First-principles data

With OFR2, we obtain for silver at the rhodium position (Ag(Rh)) (site 1 of 2) in monoclinic Rh3Ni2CuAl6 (C2/m, No. 12) (on 1 of 9 sublattice sites) (remark: doubtful: it includes the strain energy of another functional's geometry) an energy of substitution of 2.24 eV. With BEEF-vdW, we obtain for tin at the arsenic position (Sn(As)) (site 1 of 2) in orthorhombic InGa5P3As3 (Pmm2, No. 25) (on 1 of 6 sublattice sites) an energy of substitution of 1.53 eV.